First-principles data

The reaction In(C2H5)2* + F* + Zn(C2H5)2(g) → In(C2H5)3* + ZnF(C2H5)(g) at a top In atom (originally bonded to 6 F) on InF3 (01-12) (surface area of 1.17 nm² per cell) was studied in r2SCAN+rVV10 (remark: not checked against measurements; a ligand is more a radical than an anion; a state may be metastable; electrons also move or pair; its electronic state is in doubt), where its reaction energy ΔE for taking up the ligand equals 2.18 eV.
An O atom (neighbours In at 2.08 Å (which has 5 O), In at 2.10 Å (4 O), In at 2.17 Å (6 O); 2.85 Å from the defect) at an O vacancy (charge 0; the missing O was bonded to 1 In, 1 Ga and 2 Zn; nearest metals Ga at 1.7 Å, Zn at 1.7 Å, In at 2.6 Å, Zn at 2.8 Å and Ga at 3.7 Å) in a-InGaZnO4 obtained at a quenching rate of 3 K ps⁻¹ was studied in r2SCAN (remark: not checked against measurements; a learned potential made the glass; with the core hole its sign may differ), where its O 1s binding energy shift without final-state effects, relative to the O average in the defect-free film equals -0.17 eV and its O 1s BE shift (initial state only, same atom, defective minus pristine) equals -1.02 eV.
a two-atom system of uncharged Sb and I in free space (classical trajectories on the repulsive branch of the lowest potential curve found, I impinging on stationary Sb, laboratory impact energy) was studied in scalar-relativistic r2SCAN (remark: not checked against measurements), where its nuclear stopping cross-section Sn(E) at E = 204 eV equals 611 eV Å², its nuclear stopping cross-section Sn(E) at E = 613 eV equals 1160 eV Å², its nuclear stopping cross-section Sn(E) at E = 2042 eV equals 2190 eV Å² and its nuclear stopping cross-section Sn(E) at E = 6127 eV equals 3490 eV Å².
Within optB88-vdW//rev-vdW-DF2, SiH(CH3)2 adsorbed on Mo(110) (remark: the same calculation in rev-vdW-DF2 missed its lab check) is found to have a ΔEf (vs. CH4(g), SiH4(g), H2(g)) of -1.15 eV.